DFT results

## BiLa [No. 123]
PBEsol results
remark: doubtful
density of states N(E) averaged over approximately E$_{F}$ ± 0.2 eV: 0.485 states/eV per atom
avg. Fermi velocity v$_{F}$: 3.600 10⁵ m/s

## Se$_{6}$TaW$_{2}$ [No. 8]
MACE-MPA-0 (machine-learned potential) results
remark: doubtful: it includes the strain energy of another functional's geometry
formation energy per atom: -0.65 eV per atom

## C$_{2}$HfMo$_{3}$N$_{2}$ [No. 166]
PBEsol+DMFT results
largest lasting magnetic moment of any d shell in the paramagnetic regime: 0.285 μ_B
largest equal-time local magnetic moment of any d shell: 1.750 μ_B
mass enhancement factor: 1.190

## Au$_{3}$Y$_{4}$Zn [No. 123], -2% equibiaxial strain in (001)
r²SCAN results
remark: doubtful
energy difference ΔE with respect to the unstrained lattice: 7.852 meV per atom